r2SCAN predicts that an O vacancy with added 2 H near the interface of amorphous HfO2 on amorphous InGa3Zn2O8 (0.7 Å into the amorphous InGa3Zn2O8 from interface 1) (remark: one site in one model; one charge is only metastable; the passivant doesn't stay bonded at the defect; includes a wider rearrangement of the stack; the same calculation in HSE06 missed its lab check) has a trap energy E<sub>T</sub> − E<sub>V</sub> for the +4/+3 transition, with respect to the a-InGa<sub>3</sub>Zn<sub>2</sub>O<sub>8</sub> valence band of 2.89 eV.
HISS predicts that N-on-O substitutional defect near the amorphous Al<sub>2</sub>O<sub>3</sub>/amorphous InGa<sub>3</sub>Zn<sub>2</sub>O<sub>8</sub> heterointerface (6.3 Å into the amorphous InGa3Zn2O8 from interface 1) (remark: one site in one model; a metastable level in HSE06; the glass itself may hold the carrier; includes a wider rearrangement of the stack; its depth differs with its charge; the same calculation in HSE06 missed its lab check) has a trap energy E<sub>T</sub> − E<sub>V</sub> for the +2/+1 transition, with respect to the a-InGa<sub>3</sub>Zn<sub>2</sub>O<sub>8</sub> valence band of 2.82 eV.